Formula; Space group; System; Theory; Remark; Result
amorphous SiO2 surface with OH at an areal density of 4.1 nm⁻²; -; "C atom (in C4H12NSi; bonded to 2 H, N and C; one of 2 alike) of the adsorbed product of the step O-H* + SiH2(NEt2)2 → O-SiH2(NEt2)* + HNEt2, coverage 0.69 per nm²"; HSE06 ΔSCF on r2SCAN+rVV10 geometries; "not checked against measurements; one small patch, and a learned potential made the glass; the surface is metastable, as it has a lower form; the product may have lower forms"; core-level C 1s binding-energy shift (relative to C bonded to 2 H, N and C in gaseous SiH2(NEt2)2) -0.04 eV
clean α-Al2O3(0001); -; "C atom (bonded to 3 H and C; C-C 1.49 Å) of intact adsorbed acetone, coverage 0.73 per nm²"; r2SCAN ΔSCF on r2SCAN+rVV10 geometries; "not checked against measurements; less sure, as electrons probably drifted into a level that the hole pulls down"; "core-level C 1s binding-energy shift (relative to C bonded to 3 H and C in gaseous acetone) 0.62 eV; final-state (screening) part of the C 1s shift (relative to C bonded to 3 H and C in gaseous acetone) -0.84 eV"
hydroxylated m-HfO2(-111) with terminal and bridging OH coverages of 2.3 and 2.3 nm⁻²; -; "C atom (in C11H13Hf; bonded to 3 H and Hf) of the adsorbed product of the step O-H* + HfCp2Me2 → O-Hf(C5H5)2Me* + CH4, coverage 0.76 per nm²"; r2SCAN ΔSCF on r2SCAN+rVV10 geometries; "not checked against measurements; the product may have lower forms"; "core-level C 1s binding-energy shift (relative to C bonded to 3 H and Hf in gaseous HfCp2Me2) -0.30 eV; initial-state part of the C 1s shift (relative to C bonded to 3 H and Hf in gaseous HfCp2Me2) 0.93 eV; final-state (screening) part of the C 1s shift (relative to C bonded to 3 H and Hf in gaseous HfCp2Me2) -1.23 eV"
clean C54-TiSi2(001) slab; -; "C atom (bonded to H and 2 C; one of 2 alike) of intact adsorbed MgCp2, coverage 0.64 per nm²"; PBEsol ΔSCF on r2SCAN+rVV10 geometries; "not checked against measurements; the thin slab distorts; the surface is metastable, as it has a lower form; partly dissociated, with a bond stretched by over 18%"; core-level C 1s binding-energy shift (relative to C bonded to H, 2 C and Mg in gaseous MgCp2, after adding the adsorbate-free surface's work function) -1.92 eV
Si(100)-(2×1):H with H–Si–Si–H dimers; -; "C atom (in C5H6F3O2; bonded to H and 2 C) of reacted trifluoroacetylacetone (enol) (turned into C5H6F3O2 (with H from the slab, on Si)), coverage 0.85 per nm²"; HSE06 ΔSCF on r2SCAN+rVV10 geometries; "not checked against measurements; other products may be lower"; core-level C 1s binding-energy shift (relative to C bonded to H and 2 C in gaseous Htfac) -2.02 eV
Ir(111), with a quarter layer of O in fcc hollows (2×2); -; C atom (bonded to 3 H and S) of intact adsorbed MeSH, coverage 0.98 per nm²; RPBE ΔSCF on r2SCAN+rVV10 geometries; not checked against measurements; core-level C 1s binding-energy shift (relative to C bonded to 3 H and S in gaseous MeSH, after adding the adsorbate-free surface's work function) -1.28 eV
bare Ru(0001) slab; -; "C atom (in C2H6NSi; bonded to 3 H and N; one of 2 alike) of reacted SiH3(NMe2) (split into C2H6NSi (on Ru) and 3 × H (on Ru)), coverage 0.99 per nm²"; r2SCAN ΔSCF on r2SCAN+rVV10 geometries; "not checked against measurements; other products may be lower; the hole is probably overscreened in this small cell; a charge-transfer final state, so the main line may lie higher"; "core-level C 1s binding-energy shift (relative to C bonded to 3 H and N in gaseous SiH3(NMe2), after adding the adsorbate-free surface's work function) -0.71 eV; final-state (screening) part of the C 1s shift (relative to C bonded to 3 H and N in gaseous SiH3(NMe2), after adding the adsorbate-free surface's work function) -1.74 eV"
bare Mo(110) slab; -; "C atom (in C3H9Si; bonded to 3 H and Si, and to Mo of the surface; one of 2 alike) of the adsorbed product of the step SiHMe3 → SiMe3* + H*, coverage 0.89 per nm²"; r2SCAN ΔSCF on r2SCAN+rVV10 geometries; "not checked against measurements; the product may have lower forms"; "core-level C 1s binding-energy shift (relative to C bonded to 3 H and Si in gaseous SiHMe3, after adding the adsorbate-free surface's work function) -1.37 eV; initial-state part of the C 1s shift (relative to C bonded to 3 H and Si in gaseous SiHMe3, after adding the adsorbate-free surface's work function) 1.52 eV; final-state (screening) part of the C 1s shift (relative to C bonded to 3 H and Si in gaseous SiHMe3, after adding the adsorbate-free surface's work function) -2.89 eV"
bare β-Si3N4(0001); -; "C atom (in C5H7O2; bonded to O and 2 C, and to N of the surface; one of 2 alike) of reacted acetylacetone (enol) (split into C5H7O2 (on N and Si) and H (on N)), coverage 0.67 per nm²"; HSE06 ΔSCF on r2SCAN+rVV10 geometries; "not checked against measurements; the surface is metastable, as it has a lower form; other products may be lower"; ΔBE(C 1s) vs. C bound to O and 2 C in Hacac(g), with bonds of 1.25, 1.43 and 1.50 Å to heavy atoms 0.17 eV
amorphous InGaZnO4 surface with OH at an areal density of 6.9 nm⁻²; -; "C atom (bonded to 3 H and N; one of 8 alike) of intact adsorbed Zr(NMe2)4, coverage 0.86 per nm²"; HSE06 ΔSCF on r2SCAN+rVV10 geometries; "not checked against measurements; one small patch, and a learned potential made the glass; the surface is metastable, as it has a lower form; at best metastable, as a reacted form is lower"; C 1s core-level shift relative to C bonded to 3 H and N in gas-phase Zr(NMe2)4 -0.41 eV
clean NiAl(110); -; C atom (bonded to 2 H and O, and to Ni of the surface) of intact adsorbed HCHO, coverage 1.08 per nm²; PBEsol ΔSCF on r2SCAN+rVV10 geometries; not checked against measurements; C 1s CLS (reference: C bonded to 2 H and O in HCHO gas, WF of the adsorbate-free surface added) -5.25 eV
SiO2/4H-SiC(1-100); -; "C atom (bonded to 1 O at 1.47 Å and 3 Si at 1.87 to 1.90 Å; 1.1 Å into the 4H-SiC from the interface) in a stack"; r2SCAN ΔSCF on HSE06 geometries; "atoms' shifts narrowly missed their lab check; one small model of the interface"; C 1s binding energy shift relative to the average inside the 4H-SiC 1.51 eV
bare W(110) slab; -; "C atom (in CH3; bonded to 3 H, and to 3 W of the surface) of reacted AlMe2(OiPr) (split into C4H10AlO (on W) and CH3 (on W)), coverage 0.88 per nm²"; r2SCAN ΔSCF on r2SCAN+rVV10 geometries; "not checked against measurements; other products may be lower"; "C 1s XPS chemical shift from C bound to 3 H and one Al in gas-phase (CH3)2AlOCH(CH3)2, with the work function of the surface before adsorption added -0.22 eV; initial-state part of the C 1s shift (relative to C bonded to 3 H and Al in gaseous AlMe2(OiPr), after adding the adsorbate-free surface's work function) 3.01 eV; final-state (screening) part of the C 1s shift (relative to C bonded to 3 H and Al in gaseous AlMe2(OiPr), after adding the adsorbate-free surface's work function) -3.23 eV"
HfZrO4; Pc; C on O's site next to Mg on Hf's site, polar orthorhombic phase, Hf and Zr in alternate (001) planes, charge +2, on the O site with 2 Hf at 2.04 to 2.13 Å and 1 Zr at 2.17 Å, atom: C with 2 O at 1.30 to 1.33 Å, 1 Hf at 2.34 Å and 1 Mg at 2.34 Å, part of the defect; r2SCAN ΔSCF; such values missed their lab check; "C 1s core-level binding energy shift relative to substitutional C on the O site in charge state -2 8.42 eV; initial-state term of ΔEB(C 1s) (reference: C on the O site, defect charge -2) 7.26 eV; final-state screening term in ΔEB(C 1s) relative to C_O(q = -2) 1.16 eV"
clean RuAl(110); -; "C atom (in CH3; bonded to 3 H, and to 2 Ru of the surface) of reacted SiMe3F (split into C2H6FSi (on Ru) and CH3 (on Ru)), coverage 1.00 per nm²"; r2SCAN ΔSCF on r2SCAN+rVV10 geometries; "not checked against measurements; other products may be lower"; "core-level C 1s binding-energy shift (relative to C bonded to 3 H and Si in gaseous SiMe3F, after adding the adsorbate-free surface's work function) -1.54 eV; initial-state part of the C 1s shift (relative to C bonded to 3 H and Si in gaseous SiMe3F, after adding the adsorbate-free surface's work function) 1.83 eV; final-state (screening) part of the C 1s shift (relative to C bonded to 3 H and Si in gaseous SiMe3F, after adding the adsorbate-free surface's work function) -3.37 eV"
β-Ga2O3; C2/m; v_O-C_O complex, charge 0, on the Ga site with 4 O at 1.84 to 1.87 Å, the O site with 3 Ga at 1.84 to 1.94 Å and the O site with 4 Ga at 1.87 to 2.07 Å, atom: C with 4 Ga at 1.92 to 1.96 Å, part of the defect; HSE06 ΔSCF on r2SCAN geometries; such values missed their lab check; C 1s BE shift referenced to the C_i defect with charge +4 -11.08 eV
bare monoclinic ZrO2(-111); -; "C atom (in C2H6N; bonded to 3 H and N; one of 2 alike) of the adsorbed product of the step Hf(NMe2)4 → Hf(NMe2)3* + NMe2*, coverage 0.75 per nm²"; r2SCAN ΔSCF on r2SCAN+rVV10 geometries; "not checked against measurements; the product may have lower forms"; "C 1s ΔBE (ref.: C bound to 3 H and 1 N in gaseous Hf[N(CH3)2]4) -1.20 eV; initial-state contribution to the C 1s core-level shift relative to C bonded to 3 H and N in gas-phase Hf(NMe2)4 -0.06 eV; final-state (FS) term of the C 1s CLS vs. C coordinated by 3 H and N in a free TDMAH molecule -1.14 eV"
bare Rh(111) slab; -; C atom (bonded to 2 O and C, and to Rh of the surface) of intact adsorbed CF3COOH, coverage 1.01 per nm²; PBEsol ΔSCF on r2SCAN+rVV10 geometries; not checked against measurements; vacuum-referenced C 1s binding-energy shift (work function of the adsorbate-free surface added) vs. gas-phase CF3COOH (C bonded to 2 O and C) -4.50 eV